{"compound": "amorphous SiO₂ with a surface F coverage of 4.1 nm⁻²", "system": "etch step (*O)2SiF2 + CF2(g) → (*O)SiF2-CF2-*O (CF2 inserting into the Si-O back bond), before its 1.61 Å bond breaks, one Si at the site has bonded neighbors F at 1.56, 1.58 Å and O at 1.60, 1.61 Å, simulation cell area 1.45 nm²", "method": "RPBE//r²SCAN+rVV10", "remark": "r2SCAN+rVV10 missed its lab check on barriers; one patch of a glass that a learned potential made; one site of one small amorphous model; the surface is metastable, as it has a lower form", "activation barrier (from the adsorbed state) [eV]": 0.43, "transition-state energy (relative to the separated reactants) [eV]": 0.84, "reverse barrier [eV]": 1.02, "overall barrier (largest rise from any state to a later one) [eV]": 0.84}
{"compound": "Si(111) terminated with one Cl per outermost Si atom", "system": "etch step (*Si)2SiCl2 + F2(g) → (*Si)SiCl2F + *SiF (F2 breaking the Si-Si back bond; once the site has reacted with 1 Cl2), lateral cell area of 1.15 nm²", "method": "HSE06-D3(BJ)//r²SCAN+rVV10", "remark": "r2SCAN+rVV10 missed its lab check on barriers; a lower path may exist; a structure isn't fully relaxed; an adsorbed atom starts beneath the surface; includes the strain of a crowded layer", "activation barrier (from the adsorbed state) [eV]": 0.79, "transition-state energy (relative to the separated reactants) [eV]": 0.77, "overall barrier (largest rise from any state to a later one) [eV]": 0.79}
{"compound": "H-passivated InN(0001), except at the reaction site", "system": "reaction H2(g) + CH3* → H* + CH4(g) (exchange with a surface group; the molecule's H atom bonds to the surface group's C atom, and the rest of the molecule stays on the surface) at a surface In atom, 75% H coverage of the top-layer atoms, H bonded to a neighbouring In, lateral cell area 1.30 nm²", "method": "RPBE//r²SCAN+rVV10", "remark": "not checked against measurements", "activation barrier (from the adsorbed state) [eV]": 1.06, "transition-state energy (relative to the separated reactants) [eV]": 1.09, "reverse barrier (from the adsorbed products) [eV]": 1.39, "overall barrier (largest rise from any state to a later one, desorption included) [eV]": 1.09}
{"compound": "hydroxylated α-Al2O3(0001), with 15.3 bridging OH per nm²", "system": "reaction O-H* + SiMe2(NMe2)2 → O-SiMe2(NMe2)* + HNMe2 (first ligand exchange), 1.37 nm² cell", "method": "HSE06-D3(BJ)//r²SCAN+rVV10", "remark": "r2SCAN+rVV10 missed its lab check on barriers", "activation barrier (from the adsorbed state) [eV]": 1.99, "transition-state energy (relative to the separated reactants) [eV]": 1.08, "reverse barrier (from the adsorbed products) [eV]": 2.64, "overall barrier (largest rise from any state to a later one, desorption included) [eV]": 1.99}